Calculated properties

| formula | symmetry | method | lattice constant a [Å] | lattice constant b [Å] | lattice constant c [Å] | density [g/cm³] | mean distance to the nearest neighbour [Å] |
|---|---|---|---|---|---|---|---|
| Cl5GaH2 | No. 1 | r2SCAN+D3(BJ) | 5.143 | 6.415 | 6.552 | 2.236 | 1.696 |